HSE06 run on TlAsO2 in #9 finished: theoretical direct band gap = 3.75 eV